mTASK run on trigonal ScTlSe2O8 (P-3m1) (remark: doubtful) finished: harmonic average of the effective mass of holes over crystal directions = 4.992 m0
r2SCAN+rVV10 run on CuFeBr2I2 (P1) (remark: doubtful) finished: harmonic average of the effective mass of holes over crystal directions = 1.582 m0
r²SCAN run on tetragonal AuAlS2 (P42/m) finished: harmonic average of the effective mass of holes over crystal directions = 0.899 m0, Hill shear modulus = 7.81 GPa, E_VRH = 19.30 GPa, C11 = 16.27 GPa, C12 = 0.73 GPa
HLE16 run on rhombohedral Ti3Si4C7 (R3m), (0001) plane strained biaxially by +2.4% finished: harmonic average of the effective mass of holes over crystal directions = 2.860 m0
AK13 run on CuGe2O5 (P-1) (remark: doubtful) finished: harmonic average of the effective mass of holes over crystal directions = 2.664 m0
PBEsol run on orthorhombic BaGa2Te4 (Cccm) finished: harmonic average of the effective mass of holes over crystal directions = 0.281 m0
r²SCAN run on trigonal La2STeH2 (P-3m1), ε = +3% along [1-100], all other strain components zero finished: harmonic average of the effective mass of holes over crystal directions = 0.767 m0, strain energy per atom = 7.554 meV atom⁻¹, uniaxial stress (+ tensile, − compressive) = 3.895 GPa
r²SCAN run on tetragonal Cs2CuAuC4 (P4/mmm) (remark: doubtful) finished: harmonic average of the effective mass of holes over crystal directions = 0.828 m0